Formula, Symmetry, Functional, Remark, Result
NdOs3IrSb12, #148, HSE06, 4f levels left out, computed direct gap E_g^dir 1.11 eV
Zn3Ga4P6, #21, HSE06, -, computed direct gap E_g^dir 0.69 eV; computed E_g (with SOC) 0.67 eV; crystal density 4.29 g/cc; formation energy with respect to competing phases 94 meV/atom
Zn2AlO2N, #36, r2SCANh, -, computed direct gap E_g^dir 3.11 eV; crystal density 5.03 g/cc; formation energy with respect to competing phases 8 meV/atom
RbGaSi7P2, Pm, HSE06, -, computed direct gap E_g^dir 1.10 eV; crystal density 2.90 g/cc; formation energy with respect to competing phases 34 meV/atom